Calculated properties

DFT (PBEsol) predicts that a Pt dopant on an Ir site in IrNiCu2Al4 (Cmm2) (1 in 4) has a substitution energy of 0.06 eV.
DFT-LDA predicts that Zr substituting for Sc in ScPdNi4 (F-43m) (1 in 4) (remark: doubtful: it includes the strain energy of another functional's geometry) has a substitution energy of -0.35 eV.
HSE06 hybrid DFT predicts that a Hf dopant on a Ta site (site 2 of 3) in Ta2NbW3 (C2/m) (1 in 12) has a substitution energy of 1.01 eV.
HSE06 hybrid DFT predicts that an Al dopant on a Sn site in MoSn2 (I4/mcm) (1 in 16) has a substitution energy of 0.25 eV.
PET-OMat-S (machine-learned potential) gives a Ge dopant on an In site in RhCu2In (P4/mmm) (1 in 8) a substitution energy of -0.14 eV.
WC gives a Cl dopant on an O site in La3GaO (Pm-3m) (1 in 8) (remark: doubtful: it includes the strain energy of another functional's geometry) a substitution energy of 4.34 eV.
DFT (PBEsol) predicts that a Nb dopant on a Sc site in Sc2MoAl3 (R-3m) (1 in 16) has a substitution energy of 0.70 eV.
SevenNet-0 (machine-learned potential) predicts that a S dopant on a F site in RbCl2F (Cm) (1 in 9) has a substitution energy of 2.13 eV.
DFT (PBEsol) gives a N dopant on a B site in Mg2Sc2Ir4B (I4/mmm) (1 in 4) a substitution energy of 1.35 eV.
r2SCAN+rVV10 predicts that a Pt dopant on a Pd site (next to 6 Sn and 3 Y) in YPdSn (P31m) (1 in 9) has a substitution energy of -0.46 eV.
HSE06 hybrid DFT predicts that a Si dopant on a Ge site in Hf2Ge (I4/mcm) (1 in 8) has a substitution energy of -0.19 eV.
r2SCAN meta-GGA predicts that a Li dopant on a Pd site in Pd6Cu2B (Fm-3m) (1 in 24) (remark: doubtful) has a substitution energy of -0.37 eV.
DFT (PBEsol) gives a Ga dopant on a Si site in PtPdSi (P4/nmm) (1 in 8) a substitution energy of 0.03 eV.
DFT-LDA predicts that a Pb dopant on a Bi site (site 2 of 3) in ordered Ba0.5Sr0.5MgBi2 (I4mm) (1 in 20) (remark: doubtful: it includes the strain energy of another functional's geometry) has a substitution energy of 1.02 eV.
SevenNet-l3i5 (machine-learned potential) gives a Co dopant on a Cr site (next to 2 Cr and 6 V) in V3Cr3Mn2 (Pmmm) (1 in 12) a substitution energy of 0.11 eV.
DFT-LDA predicts that an O dopant on a P site in Ti4N2PSb (P-6m2) (1 in 4) (remark: doubtful: it includes the strain energy of another functional's geometry) has a substitution energy of -2.14 eV.
DFT (PBEsol) predicts that a Ga dopant on an As site in ZrPt5As (P4/mmm) (1 in 4) has a substitution energy of -1.30 eV.
r2SCAN+rVV10 predicts that an Al dopant on a Fe site (15-fold site) in xifengite (Fe5Si3) (1 in 20) has a substitution energy of 0.26 eV.
BLYP predicts that Pt substituting for Al in Co2AlSi2 (P-3m1) (1 in 6) (remark: doubtful: it includes the strain energy of another functional's geometry) has a substitution energy of 1.59 eV.
HSE06 hybrid DFT predicts that a Ga dopant on a Pt site (site 3 of 3) in Pt5Au (P4/mmm) (1 in 20) has a substitution energy of -2.35 eV.
DFT (PBEsol) predicts that a Zn dopant on an Al site in tialite (Al2TiO5) (1 in 12) has a substitution energy of 6.08 eV.
HSE06 hybrid DFT predicts that P substituting for C (site 1 of 8) in NbSi3C4 (Pm) (1 in 16) (remark: doubtful: it includes the strain energy of another functional's geometry) has a substitution energy of 1.38 eV.
DFT (PBEsol) gives a Zn dopant on a Li site (site 2 of 2) in Li2CaHfF8 (I-4) (1 in 4) a substitution energy of 5.10 eV.
r2SCAN+rVV10 predicts that an As dopant on a Se site (site 1 of 2) in Mo2VSe2Te4 (P3m1) (1 in 8) has a substitution energy of 1.10 eV.
PET-OMAD-S (machine-learned potential) predicts that a S dopant on a Se site (6-fold site) in Sb10Se3 (R-3m) (1 in 12) (remark: doubtful: it includes the strain energy of another functional's geometry) has a substitution energy of 0.09 eV.
SOGGA gives a Li dopant on a Mg site (site 1 of 3) in ordered Mg0.375Cd0.125Zn0.5S (P3m1) (1 in 9) (remark: doubtful: it includes the strain energy of another functional's geometry) a substitution energy of 1.95 eV.
MS-PBEl predicts that a Ta dopant on a Hf site in HfNbZn2 (P4/mmm) (1 in 8) (remark: doubtful: it includes the strain energy of another functional's geometry) has a substitution energy of 0.41 eV.
MACE-MPA-0 (machine-learned potential) predicts that a Hg dopant on an Al site in LiAlSi2O6 (C222) (1 in 4) has a substitution energy of 8.40 eV.
r2SCAN meta-GGA predicts that a Ni dopant on an Ir site (next to 12 Ir) in Ir3Co (P-6m2) (1 in 27) has a substitution energy of -0.12 eV.
MACE-MPA-0 (machine-learned potential) gives a Cl dopant on a N site (site 5 of 7) in Hf3Zr3NbN7 (Cm) (1 in 21) a substitution energy of 4.23 eV.
SevenNet-l3i5 (machine-learned potential) gives a Cd dopant on an Ag site (next to 6 Ag and 6 Pd) in Pd4Ag5 (I4/mmm) (1 in 15) a substitution energy of -0.59 eV.
DFT-LDA predicts that an Ir dopant on a Sn site in A15 Mo3Sn (1 in 8) (remark: doubtful: it includes the strain energy of another functional's geometry) has a substitution energy of -0.34 eV.